First-principles data

formula, symmetry, case, functional, computed E_gap [eV], experiment
FeLi₂Nb₂Pb₂Ru, "P4̄m2, #115", 2 + 2 superlattice, BEEF-vdW, 0.60, -
Ir₂LuTi₂, "I4/mmm, #139", -, GGA-PBEsol, 0.00, -
Ir₃Nb₂Ru₃, "P3̄m1, #164", 2 + 2 superlattice, GGA-PBEsol, 0.00, -
GaNiPdPt, "Pmmm, #47", -, GGA-PBEsol, 0.00, -
InNb₂PdV₂, "Cmmm, #65", 1 + 1 superlattice, SCAN, 0.00, -
InSb2Se, -, sheet, HSE03, 0.00, -
B₄Ir₃Pu₂Rh₃, "P6/mmm, #191", 1 + 1 superlattice, PBEsol+SOC, 0.00, -
Al₄CoFe, "P4/mmm, #123", -, LDA, 0.00, -
LuY, "P3̄m1, #164", 4 + 4 superlattice, optB88-vdW, 0.00, -
NbW5, C2/m, -, r²SCAN, 0.00, -
Ir3Rh3Sn2, R-3m, 1 + 1 superlattice, LDA (VWN), 0.00, -
GeNi₃Te₂, -, "two-dimensional structure, two layers, turned 180°, Te over Ge", r2SCAN+rVV10, 0.00, -
Al₂AsBiH₂Rb₂, "Pm, #6", 3 + 3 superlattice, r2SCAN+D4, 1.63, -
As₂Cu₃Y, "P3̄m1, #164", -, HSE, 0.00, -
BaH₂Mg₂P₂Sr, "P3m1, #156", 1 + 1 superlattice, r²SCAN, 2.09, -
NbPt₂Se₆TaTe₂, "P3m1, #156", 2 + 2 superlattice, r2SCAN+D3(BJ), 0.00, -
GeS₂ (germanium disulfide), "P4₂/nmc, #137", -, HSEsol, 2.23, GeS2 (phase not stated): band gap = 3.4 eV
NbB₂ (niobium diboride), "R3̄m, #166", -, WC, 0.00, "NbB2 (phase not stated): band gap = 0 eV (metallic, no gap)"
AlGaNiPtZr₈, "P4, #75", 2 + 2 superlattice, HSE, 0.00, -
Ni₂S₃Se₃Te, "P31m, #157", 1 + 1 superlattice, GGA-PBEsol, 0.00, -
Zr2InGa, Cmmm, -, HSE, 0.00, -
BaCa₂CdInZn₂, "R3̄m, #166", 2 + 2 superlattice, HSE, 0.00, -
FeK₂O₆Ru, "R3̄m, #166", 2 + 2 superlattice, GGA-PBEsol, 0.00, -
Ba₂GaHg₃Sr₂, "Pmm2, #25", 1 + 1 superlattice, HSE03, 0.00, -
Co₂Cu₂PdPt, "P4̄m2, #115", -, r²SCAN, 0.00, -
Al₂NbPd₄Ti, "P6̄m2, #187", 1 + 1 superlattice, r²SCAN, 0.00, -
CoCr₃Ta₂, "R3̄m, #166", -, PBEsol+DMFT, 0.00, -
AlTa₂W, "P4/mmm, #123", -, MS2, 0.00, -
GaHfSn₂, "I4/mmm, #139", -, GGA-PBEsol, 0.00, -
ordered AlSb₀.₅As₀.₅, "P6̄m2, #187", 1 + 1 superlattice, sX-LDA, 0.00, -
AlGaSn₄Y₄, "Pmmm, #47", 1 + 1 superlattice, HISS, 0.00, -
AlInSe₃, "R3m, #160", -, TASK, 2.38, -